{"compound": "Ti2SiGe3", "space_group": "P2/c", "system": "(001) surface, 8.7 Å film", "method": "DFT (PBE)", "remark": "doubtful: it includes the strain energy of another functional's geometry", "surface energy [J/m²]": 1.50}
{"compound": "tetragonal MnAu2", "space_group": "I4/mmm, #139", "system": "(001) facet, 8.7 Å slab", "method": "PET-OMat-S (machine-learned potential)", "surface energy [J/m²]": 1.18}
{"compound": "monoclinic ordered Hf0.5Zr0.5O2", "space_group": "P21, #4", "system": "(100) facet, 10.2 Å slab", "method": "DFT (PBE)", "surface energy [J/m²]": 1.51}
{"compound": "monoclinic FeNi4", "space_group": "C2/m, #12", "system": "(100) facet, 10.8 Å slab", "method": "MACE-MPA-0 (machine-learned potential)", "surface energy [J/m²]": 2.65}
{"compound": "trigonal Te", "space_group": "P3121", "system": "(0001) surface, 9.9 Å film", "method": "DFT (PBEsol)", "surface energy [J/m²]": 0.49}
{"compound": "delta-WN", "space_group": "P-6m2", "system": "(11-20) surface, 5.7 Å film", "method": "DFT (PBEsol)", "surface energy [J/m²]": 2.02}
{"compound": "rhombohedral TaNbMo3", "space_group": "R3m, #160", "system": "(11-20) facet, 9.1 Å slab", "method": "DFT (PBE)", "surface energy [J/m²]": 2.65}
{"compound": "trigonal ordered In0.5Ga0.5Sb", "space_group": "P3m1, #156", "system": "(11-20) facet, 4.5 Å slab", "method": "DFT (PBEsol)", "remark": "doubtful: it includes the strain energy of another functional's geometry", "surface energy [J/m²]": 0.37}
{"compound": "tetragonal Li4NH", "space_group": "I41/a, #88", "system": "(110) facet, 8.5 Å slab", "method": "r2SCAN meta-GGA", "surface energy [J/m²]": 0.87}
{"compound": "orthorhombic Ti3CoPd2Ge3", "space_group": "Amm2, #38", "system": "(010) facet, 17.2 Å slab", "method": "DFT (PBE)", "surface energy [J/m²]": 1.88}
{"compound": "tetragonal LiFeAs", "space_group": "P4/nmm, #129", "system": "(100) facet, 5.6 Å slab", "method": "SevenNet-l3i5 (machine-learned potential)", "surface energy [J/m²]": 0.95}
{"compound": "rhombohedral CoAl", "space_group": "R-3m, #166", "system": "(10-11) facet, 7.0 Å slab", "method": "CHGNet 0.3.0 (machine-learned potential)", "surface energy [J/m²]": 1.05}